Simulation summary

AuCu3-type YSn3 (space group Pm-3m), -3.6% uniaxial strain along [111], other dimensions held by CHGNet 0.3.0 (machine-learned potential) (remark: without LO-TO splitting) => top zone-centre optical mode 78 cm⁻¹
In5P2As2Sb (space group I-4m2) by PET-OMAD-S (machine-learned potential) => volume per atom 28.2 Å³ per atom
Ca$_{2}$BiTaO$_{6}$ (space group I4/m, #87), P = 5 GPa by DFT-PBE => calculated E$_{g}$ (direct) 2.486 eV
RuSi (space group Fm$\bar{3}$m, #225) by PW91 (remark: doubtful: it includes the strain energy of another functional's geometry) => energy relative to the P213 phase 627.6 meV atom⁻¹